When ordered Mg0.75Cd0.25S (P-43m) is calculated with r2SCAN+rVV10, the D_calc is 2.82 g/cm³, the energy above the convex hull of competing phases is 44 meV per atom and the cohesive energy is 3.81 eV per atom. When Zr3WN6 (Iba2) is calculated with r2SCAN meta-GGA, the D_calc is 7.10 g/cm³, the energy above the convex hull of competing phases is 20 meV per atom and the cohesive energy is 6.77 eV per atom. When high-temperature V3O5 (C2/c) is calculated with r2SCAN meta-GGA, the D_calc is 4.78 g/cm³, the energy above the convex hull of competing phases is -5 meV per atom, the cohesive energy is 6.20 eV per atom and the electronic DOS g(EF) is 0.44 per eV per atom. When V3O5 (Magnéli phase, P2/c) is measured, the density is 4.76 g/cm³. When NbTe4 (niobium tetratelluride) (P4/mcc) is calculated with r2SCAN meta-GGA, the D_calc is 6.63 g/cm³, the energy above the convex hull of competing phases is 19 meV per atom, the cohesive energy is 3.46 eV per atom and the electronic DOS g(EF) is 0.29 per eV per atom. We ran r2SCAN meta-GGA on Zr5C3Bi2 (R-3m) and found that its D_calc is 8.58 g/cm³, its energy above the convex hull of competing phases is 2 meV per atom, its cohesive energy is 6.40 eV per atom and its electronic DOS g(EF) is 0.38 per eV per atom. When Bi15V16SbO64 (I-4m2) is calculated with r2SCAN meta-GGA, the D_calc is 6.18 g/cm³, the energy above the convex hull of competing phases is 7 meV per atom and the cohesive energy is 5.16 eV per atom. When Ca3Mn2O7 (Cmc21) is calculated with r2SCAN+U, the D_calc is 4.28 g/cm³ and the energy above the convex hull of competing phases is 5 meV per atom. When Pr3AsS5Cl2 (Cc) is calculated with r2SCAN+rVV10, the D_calc is 4.54 g/cm³ and the energy above the convex hull of competing phases is -19 meV per atom. When Cu5O2(PO4)2 (P-1) is calculated with r2SCAN+U, the D_calc is 4.76 g/cm³ and the energy above the convex hull of competing phases is 10 meV per atom. When CrPt11Ge24 (P2/m) is calculated with r2SCAN meta-GGA, the D_calc is 10.31 g/cm³, the energy above the convex hull of competing phases is 35 meV per atom, the cohesive energy is 4.70 eV per atom and the electronic DOS g(EF) is 0.37 per eV per atom. We ran r2SCAN+rVV10 on AgAl3As2Se2 (P-4m2) and found that its D_calc is 4.38 g/cm³, its energy above the convex hull of competing phases is 28 meV per atom and its cohesive energy is 3.88 eV per atom. We ran r2SCAN meta-GGA on Y2Co12P7 (P-6) and found that its D_calc is 7.34 g/cm³, its energy above the convex hull of competing phases is 1 meV per atom, its cohesive energy is 4.94 eV per atom and its electronic DOS g(EF) is 0.33 per eV per atom.